Simulation summary

At the revTPSS level, ordered AlP0.2As0.8 (R3m) ((0001) plane strained biaxially by +0.5%) shows a mean electron mass of 0.31 electron masses.
According to PBE+D3, Ga4TeSe2S (R3m) (-1.2% biaxial strain in the (0001) plane) has a mean electron mass of 0.13 electron masses.
At the r2SCAN+rVV10 level, HfSi2N4 (Imma) (on the lattice of GeSi2N4) shows a mean electron mass of 0.37 electron masses.
According to DFT (LDA), Cd2ZnF6 (Immm) (at a pressure of 12 GPa) has a mean electron mass of 0.37 electron masses.
According to GLLB-SC, CuPt-type In0.5Ga0.5P has a mean electron mass of 0.12 electron masses. Experimentally, In0.5Ga0.5P (partially ordered, R3m) has an electron mass of 0.08 m_e (film, from linear shift of interface free-electron to acceptor line in GaAs/In0.5Ga0.5P heterostructure, magneto-photoluminescence).
According to DFT (PBEsol), Mg2SnSiN4 (I-4) (-1.5% biaxial strain in the (100) plane) has a mean electron mass of 0.26 electron masses.
According to DFT (r2SCAN), In4SiGe3O14 (R-3m) (under uniaxial strain of -1% in the [1-100] direction) has a mean electron mass of 0.22 electron masses.
According to DFT (PBEsol), Ca2ScNbO6 (I4/m) (remark: doubtful) has a mean electron mass of 0.98 electron masses.
According to optB88-vdW, Mg5S2Se2Te (I-4m2) has a mean electron mass of 0.21 electron masses.
According to DFT (r2SCAN), SnHfSi2O8 (Imm2) has a mean electron mass of 0.36 electron masses.
According to DFT (PBE), Sc2In3AlN6 (Fmmm) has a mean electron mass of 0.12 electron masses.
At the DFT (r2SCAN) level, Al5BAs6 (P3m1) shows a mean electron mass of 0.12 electron masses.
According to DFT (LDA), Mg2PCl (P-6m2) has a mean electron mass of 0.28 electron masses.
At the DFT (PBEsol) level, SnZrO3 (P4mm) shows a mean electron mass of 0.35 electron masses.
According to DFT (PBE), ScBi2InO6 (R-3) has a mean electron mass of 0.55 electron masses.
At the mBJ level, Ge5Si (Imm2) (remark: doubtful) shows a mean electron mass of 0.15 electron masses.